crystal; symmetry; method; formation energy [eV/atom]
Al5CaP3; No. 11; r²SCAN; -0.6
AlNiZn2; No. 11; r²SCAN; -0.3
CoCsCuF6; No. 15; r2SCAN+U; -2.3
AuBaSe3Y; No. 11; r2SCAN+rVV10; -1.7
SrCu2S2; I41/amd; r²SCAN; -1.1
AuOSc; No. 2; r²SCAN; -2.3
PtS2Sn; No. 14; r2SCAN+rVV10; -0.4
CoLiMgMo3N6; No. 188; r²SCAN; -0.7
La3MoS6; Pmc21; r2SCAN+rVV10; -2.1
O5Pt3Rh; No. 62; r²SCAN; -0.6
Cd4CuO5; No. 87; r2SCAN+U; -1.2
Cu2NiO3; No. 2; r2SCAN+U; -0.9